Computed values

We ran DFT-r2SCAN on Hf6CoPt2 (space group Amm2) and found that its spectral width of the hyperbolic regime is 0.00 eV and its mean ε2 over 800–2500 nm (interband only, no Drude term) is 50.

When LaYCu2GeSi (space group P3m1) is calculated with DFT-r2SCAN, the spectral width of the hyperbolic regime is 0.00 eV and the mean ε2 over 800–2500 nm (interband only, no Drude term) is 26.

When NiRh2 (space group P4/nmm) is calculated with DFT-r2SCAN, the spectral width of the hyperbolic regime is 0.00 eV and the mean ε2 over 800–2500 nm (interband only, no Drude term) is 84.

When RaTc2P2 (space group I4/mmm) is calculated with DFT-r2SCAN, the spectral width of the hyperbolic regime is 0.00 eV and the mean ε2 over 800–2500 nm (interband only, no Drude term) is 18.

When Ca2Pt6Si3 (space group P-62m) is calculated with DFT-r2SCAN, the spectral width of the hyperbolic regime is 0.00 eV and the mean ε2 over 800–2500 nm (interband only, no Drude term) is 33.

When Mg4Pd3Cu (space group R-3m) is calculated with DFT-r2SCAN, the spectral width of the hyperbolic regime is 0.00 eV and the mean ε2 over 800–2500 nm (interband only, no Drude term) is 9.1.

When SrAu3Ge2 (space group C2/m) is calculated with DFT-r2SCAN, the spectral width of the hyperbolic regime is 0.00 eV and the mean ε2 over 800–2500 nm (interband only, no Drude term) is 31.

We ran DFT-r2SCAN on Ca2NiZn2 (space group Ibam) and found that its spectral width of the hyperbolic regime is 0.00 eV and its mean ε2 over 800–2500 nm (interband only, no Drude term) is 44.

We ran DFT-r2SCAN on Y4Ir3Ga (space group Pmm2) and found that its spectral width of the hyperbolic regime is 0.00 eV and its mean ε2 over 800–2500 nm (interband only, no Drude term) is 44.

When Mg5AgSn4 (space group P4/mmm) is calculated with DFT-r2SCAN, the spectral width of the hyperbolic regime is 0.00 eV and the mean ε2 over 800–2500 nm (interband only, no Drude term) is 36.

When La6CoIrIn2 (space group I4/mmm) is calculated with DFT-r2SCAN, the spectral width of the hyperbolic regime is 0.00 eV and the mean ε2 over 800–2500 nm (interband only, no Drude term) is 36.

We ran DFT-r2SCAN on Mg2Pd5P (space group Pbam) and found that its spectral width of the hyperbolic regime is 0.00 eV and its mean ε2 over 800–2500 nm (interband only, no Drude term) is 37.

We ran DFT-r2SCAN on AgHf4N3 (space group R-3m) and found that its spectral width of the hyperbolic regime is 0.00 eV and its mean ε2 over 800–2500 nm (interband only, no Drude term) is 59.

When Ni8Si2As (space group C2/m) is calculated with DFT-r2SCAN, the spectral width of the hyperbolic regime is 0.00 eV and the mean ε2 over 800–2500 nm (interband only, no Drude term) is 37.

We ran DFT-r2SCAN on Ca6Mg5Ga (space group Immm) and found that its spectral width of the hyperbolic regime is 0.00 eV and its mean ε2 over 800–2500 nm (interband only, no Drude term) is 16.

When CaLa2Pd9 (space group R-3m) is calculated with DFT-r2SCAN, the spectral width of the hyperbolic regime is 0.00 eV and the mean ε2 over 800–2500 nm (interband only, no Drude term) is 36.